a free-standing (101) film of 8 cation layers cut from polar orthorhombic (Pca21) HfO2, polar axis c, with 3 × (O replaced by NH) on each face per 36 Å² cell
functional: r²SCAN+rVV10
remark: not checked against measurements; it may have no barrier to the lower form; only metastable
mean cation Bader charge in cation layer 1 (counted from the polarization's positive face): 2.47 e
mean cation Bader charge in cation layer 2 (counted from the polarization's positive face): 2.58 e
mean cation Bader charge in cation layer 3 (counted from the polarization's positive face): 2.64 e
mean cation Bader charge in cation layer 4 (counted from the polarization's positive face): 2.66 e
mean cation Bader charge in cation layer 5 (counted from the polarization's positive face): 2.66 e
mean cation Bader charge in cation layer 6 (counted from the polarization's positive face): 2.66 e

α-quartz silicon dioxide, B incorporated on the Si sublattice adjacent to C incorporated on the O sublattice, charge-state-specific ground-state geometry
functional: DD-r²SCAN
remark: the supercell may bias an open shell's anisotropy; not checked against measurements
lowest principal value of the elastic dipole (positive if it expands the crystal) (charge 0): -15.1 eV
middle principal value of the elastic dipole (positive if it expands the crystal) (charge 0): -0.9 eV
highest principal value of the elastic dipole (positive if it expands the crystal) (charge 0): 10.2 eV

freestanding (011)-oriented Hf₀.₅Zr₀.₅O₂ thin film 4 cation layers thick, cut from the ferroelectric orthorhombic Pca2_1 phase, P along c, Hf and Zr ordered on alternate planes, F⁻ adsorption on the positive side and F-for-O substitution on the negative side, 1 of each per 37 Å²
functional: HSE06 on r²SCAN+rVV10 geometries
remark: this method missed its lab check; the k-mesh can miss a band edge
ionisation energy (from the bulk band edge, polarization's positive face): 9.37 eV
ionisation energy (from the bulk band edge, polarization's negative face): 7.38 eV

Ni(iPr-amd)2 adsorbed on Al/Ni-terminated NiAl(110) precovered with 12.2 Al per nm², 1.64 nm² cell, iPr-amd: N,N'-diisopropylacetamidinate
functional: rev-vdW-DF2
remark: this method missed its lab check on clean surfaces
adsorption energy (negative if bound): -1.86 eV